First-principles data

r²SCAN+rVV10 gives the etch step (*Si)SiH2Cl → *SiCl + SiH2(g) (SiH2 leaving) on (111)-oriented silicon in which every top surface atom carries one H atom (1.15 nm² slab model) (remark: the saddle covers only part of the step; the saddle may be that of another motion) a Si-Cl distance at the transition state (a bond that the reaction forms) of 2.16 Å, a scissile Si–Cl bond length in the transition structure of 2.41 Å and a TS bond distance of the Si–Si bond cleaved in the reaction of 3.73 Å.

r²SCAN+rVV10 gives the etch step (*GeH)(*Si)2SiH + HCl(g) → (*GeH)(*Si)SiHCl + *SiH (HCl breaking the Si-Si back bond) on dimerized Si0.5Ge0.5(100)-(2×1) with all dimer atoms singly capped by hydrogen (1.22 nm² surface cell, reaction at Si breaking its 2.36 Å bond, initial-state bond distances 1.49 Å (H), 2.35 Å (Si), 2.36 Å (Si) and 2.46 Å (Ge)) (remark: one random arrangement of the alloy) a Si-Cl distance at the transition state (a bond that the reaction forms) of 2.85 Å, a Si-H distance at the transition state (a bond that the reaction forms) of 1.68 Å, a scissile Cl–H bond length in the transition structure of 1.94 Å, a TS bond distance of the Si–Si bond cleaved in the reaction of 2.75 Å and a lower-bound value of the transition structure's imaginary frequency of 368 1/cm.